When Ti6Co5Pd (Immm, #71) is calculated with MACE-MPA-0 (machine-learned potential), the Hill shear modulus is 28.96 GPa, the E_VRH is 81.87 GPa, the Poisson's ratio (Voigt–Reuss–Hill average) is 0.413, the aggregate compressional wave velocity VP is 5.313 km/s, the isotropic aggregate VS is 2.043 km/s and the θD^el is 288.1 K.
When K4AuI2Cl (P-1, #2) is calculated with PET-MAD-S 1.6 (machine-learned potential), the Hill shear modulus is 7.32 GPa, the E_VRH is 18.55 GPa, the Poisson's ratio (Voigt–Reuss–Hill average) is 0.268, the aggregate compressional wave velocity VP is 2.603 km/s, the isotropic aggregate VS is 1.465 km/s and the θD^el is 142.9 K.
When SnPtSSe3 (Pm) is calculated with rVV10, the Hill shear modulus is 24.24 GPa, the E_VRH is 61.52 GPa and the Poisson's ratio (Voigt–Reuss–Hill average) is 0.269.
When CrAs2 (Pnnm) is calculated with PET-OMat-S (machine-learned potential) (remark: not the ground state), the Hill shear modulus is 66.08 GPa, the E_VRH is 165.2 GPa, the energy difference ΔE with respect to the C2/m phase is 26.42 meV per atom, the Poisson's ratio (Voigt–Reuss–Hill average) is 0.250, the aggregate compressional wave velocity VP is 5.570 km/s and the isotropic aggregate VS is 3.215 km/s.
When NaAgSe (Cmme, #67) is calculated with MACE-MPA-0 (machine-learned potential) (remark: doubtful: it relaxed to a cell whose proportions differ from the given one's by over 8%), the Hill shear modulus is 5.79 GPa, the E_VRH is 16.08 GPa, the Poisson's ratio (Voigt–Reuss–Hill average) is 0.390, the aggregate compressional wave velocity VP is 2.790 km/s, the isotropic aggregate VS is 1.187 km/s and the θD^el is 131.1 K.
We ran MACE-MPA-0 (machine-learned potential) on Nb4Mn4Ni4Zn3Ga (P-43m, #215) and found that its Hill shear modulus is 47.15 GPa, its E_VRH is 128.2 GPa, its C11 is 175.0 GPa, its C12 is 140.9 GPa, its C44 is 90.39 GPa and its Poisson's ratio (Voigt–Reuss–Hill average) is 0.360.
We ran PET-OMat-S (machine-learned potential) on MgNbFeAl (F-43m, #216) and found that its Hill shear modulus is 59.97 GPa, its E_VRH is 157.1 GPa, its C11 is 195.8 GPa, its C12 is 108.4 GPa, its C44 is 74.11 GPa and its Poisson's ratio (Voigt–Reuss–Hill average) is 0.310.
When Fe5CoPd6 (Immm, #71) is calculated with PET-OMat-S (machine-learned potential), the Hill shear modulus is 73.09 GPa, the E_VRH is 187.6 GPa, the Poisson's ratio (Voigt–Reuss–Hill average) is 0.284, the aggregate compressional wave velocity VP is 4.955 km/s, the isotropic aggregate VS is 2.723 km/s and the θD^el is 377.6 K.
When Li2YScS4 (P2/m, #10) (on the lattice of Li2YScSe4) is calculated with DFT-r2SCAN, the Hill shear modulus is 19.23 GPa, the E_VRH is 47.43 GPa, the Poisson's ratio (Voigt–Reuss–Hill average) is 0.233, the aggregate compressional wave velocity VP is 4.601 km/s and the isotropic aggregate VS is 2.715 km/s.
We ran PET-OMat-S (machine-learned potential) on GdAg2In (P4/mmm, #123) (P4/mmm order with 67% unlike pairs) and found that its Hill shear modulus is 13.44 GPa, its E_VRH is 37.40 GPa, its highest Γ-point phonon frequency of the simulation cell is 129.5 cm^-1, its total energy with respect to the Fm-3m-ordered phase is 137.5 meV per atom and its Poisson's ratio (Voigt–Reuss–Hill average) is 0.392.
When Pb6Zn4Se4TeS5 (Pm) is calculated with PET-MAD-S 1.6 (machine-learned potential), the Hill shear modulus is 20.15 GPa, the E_VRH is 52.45 GPa, the Poisson's ratio (Voigt–Reuss–Hill average) is 0.301, the aggregate compressional wave velocity VP is 3.269 km/s, the isotropic aggregate VS is 1.744 km/s and the θD^el is 194.7 K.
When RbNiF6 (R-3m) is calculated with SevenNet-l3i5 (machine-learned potential), the Hill shear modulus is 10.70 GPa, the E_VRH is 28.84 GPa, the C11 is 54.76 GPa, the C12 is 24.18 GPa, the C13 is 17.61 GPa and the C33 is 55.78 GPa.